Computed values

| crystal | symmetry | case | method | remark | enthalpy of formation [eV atom⁻¹] |
|---|---|---|---|---|---|
| InSb4Se7 | P-3m1, trigonal | - | HSE06 | doubtful: it includes the strain energy of another functional's geometry | -0.26 |
| Rb3VTe4 | I-43m, cubic | - | vdW-DF3-opt2 | - | -0.71 |
| NaPdSb | P6_3/mmc, hexagonal | - | RPA@r2SCAN | - | -0.43 |
| Cs2Ba2PAs | P4mm, tetragonal | - | HSE06 | doubtful: it includes the strain energy of another functional's geometry | -0.80 |
| In2BAl2N5 | I-4m2, tetragonal | - | PET-OMAD-S (machine-learned potential) | - | -0.55 |
| PbAg2C2O6 | P-3, trigonal | - | rev-vdW-DF2 | - | -1.07 |
| Li2SiWO6 | R-3, rhombohedral | ordering with R-3 symmetry, 100% of pairs unlike | revTPSS | doubtful: it includes the strain energy of another functional's geometry | -2.27 |
| PdAu6Sn | I4/mmm, tetragonal | - | PBEsol | - | -0.12 |